Computed values

formula	space group	case	functional	remark	result
Sr3STeSe	P2/m	-	mTASK	-	theoretical band gap 3.74 eV
indium sulfide In3S4	Fd-3m	-	LDA	-	density of states within about 0.4 eV of the Fermi level 0.327 states/eV per atom
TiTa2W4 intermetallic	C2/m	-	r2SCAN	-	lattice constant a 10.12 Å; lattice constant b 3.203 Å; lattice constant c 7.203 Å; density 16.42 g/cm³; mean distance to the nearest neighbour 2.755 Å; β of the conventional cell 97.54 °
FeSi-type RuSi	P213	Pt substituting for Ru, 1 in 16	PBEsol	doubtful: the moment doesn't fit the electron count, so bands are partly filled on this k-mesh	net spin moment of the cell 0.905 μB; largest spin moment on one atom 0.089 μB
barium ruthenium arsenide BaRu2As2	-	thin (101)-oriented layer, approximately 8 Å thick, indexed in the unit cell of the ordered structure	LDA	-	work function 4.46 eV
yttrium selenide Y2Se3	C2/c	(010) slab, film thickness 18.0 Å	r2SCAN	-	ionization potential 5.57 eV
Zr2TiS4Se2	Cm	neutral antisite selenium on the sulfur sublattice (Se_S) (site 3 of 4), vs. pure elements, 36 atoms/cell	LDA	doubtful: it includes the strain energy of another functional's geometry	defect formation energy 0.49 eV
CuAu3InSb	R3m	-	HSE06	-	theoretical band gap 0.00 eV
niobium titanium oxide NbTi3O8	Pmm2	neutral titanium vacancy (V_Ti) (site 2 of 3), vs. pure elements, 24 atoms/cell	rev-vdW-DF2	doubtful: it includes the strain energy of another functional's geometry	defect formation energy 10.81 eV
TiPt7	I4/mmm	(100) surface, 9.7 Å film	HSE06	-	density of states within about 0.2 eV of the Fermi level 0.506 states/eV per atom
rock-salt YN	-	cerium substituting for yttrium (Ce_Y), 1-in-16 replacement	PBEsol	-	substitution energy 0.38 eV
Li2TlI3	P-4m2	Cd substituting for Tl, 1 in 4	LDA	doubtful: it includes the strain energy of another functional's geometry	substitution energy 1.71 eV